Simulation summary

formula, symmetry, system, functional, result
Pd₄SiGe, P6̄m2, -, PBEsol, formation enthalpy -0.50 eV per atom
Sn₂PbCaO₆, Amm2, P = 8 GPa, HSE06@PBE, calculated band gap 2.89 eV
Y₂O₃, R3̄c, (0001) plane strained biaxially by +0.75%, PBE, electron effective mass m* 0.50 m₀
SnZn2PAs, P4mm, -, LAK, calculated band gap 0.00 eV